Simulation summary

crystal; theory; remark; transition level above valence band (0/-1) [eV]; transition level below conduction band (0/-1) [eV]; transition level relative to the vacuum level (0/-1) [eV]
Cr on Mo's site beside an adatom of H in free-standing monolayer 2H-MoSe2; HSE06 hybrid DFT; "the same atoms are lower as another defect; such values missed their lab check"; 1.43; 0.54; -4.29